Task: estimate the DD-PBE0 on HSE06 geometries result for C on O's site next to F on O's site in alpha-Al2O3 [R-3c] (charge +1, spin 1, about C1 symmetry, nucleus: Al with 4 O at 1.80 to 1.91 Å, 1 F at 1.97 Å and 1 C at 2.09 Å, 2.09 Å from the atom with the most spin) (remark: the ground state is unsure).
Answer: quadrupole coupling constant C_Q(²⁷Al) 9.98 MHz and Voronoi spin population of the atom 0.076 electrons

Q: What does DD-PBE0 on HSE06 geometries give for B on Al's site next to B on Al's site in wurtzite AlN [P63mc] (charge +1, spin 1/2, about C1 symmetry, nucleus: Al with 4 N at 1.87 to 1.94 Å, 1.94 Å from the atom with the most spin)?
A: The quadrupole coupling constant C_Q(²⁷Al) is 5.52 MHz and the Voronoi spin population of the atom is 0.000 electrons.